Simulation summary

B2 PdAl, uniaxial strain ε = -1% along [111] by EAM (force field) => volume 16.0 Å³ per atom
MgCN2 (R-3m), -2% uniaxial strain along [0001] by GW (G₀W₀@PBE) => calculated band gap 6.18 eV
Mn₅HgSe₃Te₃ (P3m1, #156) by SevenNet-l3i5 (machine-learned potential) (remark: without LO-TO splitting) => top zone-centre optical mode 204 cm-1
Zr4PbSiN2 (P2/m) by DFT-PBEsol => Debye temperature from elastic constants 349.6 K
ordered Ta₀.₇₅Nb₀.₂₅C (Fmm2, #42) by DFT (LDA) => calculated band gap 0.00 eV
Fe₃Zn (Fm-3m, #225) by DFT-PBEsol (remark: doubtful: the cell is unstable against strain in DFT) => c11 141.3 GPa, c12 196.0 GPa, c44 124.4 GPa
Ruddlesden-Popper Ba₂ZrO₄, sheared by +1.5% between the [001] and [100] axes by DFT (LDA) => E_strained − E_unstrained 0.554 meV per atom, σ_shear 0.731 GPa
Ti₆AlGa₂N₃ (C2/m, #12) by DFT-PBEsol => E_form -1.27 eV/atom